First-principles data

reaction Rh(C2H4)2(Cp)* → Rh(C2H4)2* + (Cp)* on Rh(111) precovered with 5.1 H per nm², 1.57 nm² cell | harmonic transition-state theory on optB88-vdW//rev-vdW-DF2 (remark: the same calculation in rev-vdW-DF2 missed its lab check on clean surfaces' barriers; the path may rise further; any barrier to entering the layer is left out; only an estimate, as no saddle converged; may be too fast, as any rise to the separated fragments isn't counted) | common logarithm of the reaction probability per surface collision from the gas phase at 300 °C, layer blocking not included 0.0